Computed values

| Formula | Space group | Functional | Result |
|---|---|---|---|
| Ba₄SnS₅ | I4/mmm | r²SCAN | me* 0.26 m_0 |
| CaTa₂(BO₃)₄ | P-1 | HSE06, on the structure from r²SCAN, of the electrons alone, at long wavelengths | Δn (HSE06) 0.228; refractive index from the HSE06 hybrid functional 1.782 |